DFT results

Formula & Symmetry & Case & Functional & Remark & Result \\
\hline
Ge$_{11}$Se$_{20}$F$_{4}$ & P-4 & - & r2SCAN+rVV10 & - & mass per unit volume 4.59 g/cm3; decomposition energy (negative if stable) 12 meV per atom; crystal binding energy relative to isolated atoms 3.54 eV/atom \\
Ni$_{5}$MnO$_{6}$ & P3$_{1}$12 & - & r2SCAN+U & the magnetic order is undecided & maximum local magnetic moment 4.18 μ_B; spontaneous magnetization 0.31 T; energetic preference for ferromagnetism over the lowest-lying alternative ordering -96 meV per magnetic atom \\
Sr$_{4}$Ca$_{2}$Pb$_{2}$Mg$_{3}$NiW$_{4}$O$_{24}$ & P-1 & (1-11) facet, against: InP & r²SCAN & about 1.6 eV more on a face of like energy & IE (semilocal DFT) 4.67 eV; electron affinity E$_{ea}$ calculated with a semilocal XC functional 2.06 eV \\
Mg9In2O12 & C2/m & - & HSEsol & - & mass per unit volume 4.63 g/cm3; decomposition energy (negative if stable) 52 meV per atom \\
BaMgO2 & P3121 & (10-10) surface & r²SCAN & - & r2SCAN molecular adsorption energy of CH$_{4}$ -0.18 eV \\
cubic TiAl$_{3}$ & - & (221) facet & PBEsol & - & work function 4.26 eV \\
Hf$_{5}$N$_{4}$ & I4/m & - & r²SCAN & - & formation energy -1.70 eV/atom \\
Fe$_{2}$Co & P4/mmm & - & r²SCAN & - & volume per atom 11.5 Å3/atom \\
CaV$_{2}$O$_{4}$ & I4$_{1}$/amd & - & HSE06 & - & magnetic moment 0.00 μB/atom \\
Na$_{2}$Tl$_{5}$Ag$_{3}$Mg$_{2}$Hg$_{2}$S$_{14}$ & C222 & - & r²SCAN & - & mass per unit volume 5.26 g/cm3; crystal binding energy relative to isolated atoms 2.93 eV/atom \\
Mg$_{15}$BeO$_{16}$ & P4$_{2}$/mmc & - & r2SCAN0 & - & formation energy -2.23 eV/atom \\
Cs$_{2}$Cd$_{2}$AsI$_{3}$ & P-4m2 & - & r2SCAN+rVV10 & - & bulk modulus 22 GPa \\
AgMg$_{26}$Se$_{26}$At & R3m & - & HSEsol & - & formation energy -1.35 eV/atom \\
Sc4O3N2 & Cmcm & (001) surface & r²SCAN & - & E$_{vac}$ − E$_{VBM}$ 5.22 eV \\
CdPdIn$_{2}$Te$_{4}$ & I-42m & - & r2SCAN+rVV10 & - & volume per atom 33.1 Å3/atom \\
PbCdBr4 & I41/a & - & HSE06 & - & calculated minimum direct band gap 4.27 eV \\